Compound & Space group & Theory & Density of states at the Fermi level [per eV per atom] \\
\hline
MgScY2C & P4/mmm & DFT (r2SCAN) & 0.83 \\
Ni8Si2P & Immm & DFT (r2SCAN) & 0.47 \\